Ta_Mo substitutional defect in amorphous Mo2C (arithmetic mean over sites) was studied in r2SCAN (remark: not checked against measurements; a learned potential made the glass; sites were chosen for an easy hop of the host's atom), where its attractive interaction energy with a neighbouring Mo vacancy (negative if repulsive) equals 0.08 eV, its migration energy for exchange with a neighbouring Mo vacancy equals 0.97 eV and its difference in vacancy-mediated diffusion activation energy from Mo self-diffusion, taken as barrier difference less vacancy binding energy equals -0.17 eV.